Computed values

ZrSi₂ (space group Cmcm, orthorhombic), C49 structure, axes c < a < b, in tension along [001], other stresses relaxed by r²SCAN => distance between the Si-Si neighbours that the load stretches most (at 0% tensile strain) 2.390 Å, distance between the Si-Si neighbours that the load stretches most (at 1% tensile strain) 2.400 Å, distance between the Si-Si neighbours that the load stretches most (at 2.5% tensile strain) 2.415 Å, distance between the Si-Si neighbours that the load stretches most (at 5% tensile strain) 2.442 Å, distance between the Si-Si neighbours that the load stretches most (at 7.5% tensile strain) 2.466 Å
amorphous In-Ga-Zn oxide (In:Ga:Zn = 3:2:1), O atom (bonded to 1 In and 2 Ga at 1.86 to 2.15 Å), defect-free, quenched sample 8 by r²SCAN (remark: such values missed their lab check; a learned potential made the glass) => quadrupole coupling C_Q of ¹⁷O 6.00 MHz, field-gradient asymmetry η 0.72